Formula  Space group  Case  Theory  Mean density of states in a window of roughly ±0.2 eV centred on E$_F$ [states/eV per atom]
IrCr(100) surface  #51  slab thickness = 10.4 Å  DFT-HSE06  0.638